Ir(111), with a quarter layer of O in fcc hollows (2×2), surface Ir atom (bonded to H and 9 Ir; 1.2 Å below the adsorbate-free surface's top heavy atom; one of 2 alike) beside intact adsorbed HfCp(NMe2)3, coverage 0.98 per nm²
functional: r²SCAN ΔSCF on r²SCAN+rVV10 geometries
remark: its lab check passed, but had no case like this
Ir 4f7/2 BE (vs. EF, one-point calibration to experiment): 60.37 eV
iridium 4f7/2 core-electron binding energy shift (ΔCEBE) from the same level in the substrate: -0.44 eV
initial-state contribution to the substrate-referenced iridium 4f7/2 binding-energy shift: -0.53 eV
screening component of the substrate-referenced iridium 4f7/2 binding-energy shift: 0.09 eV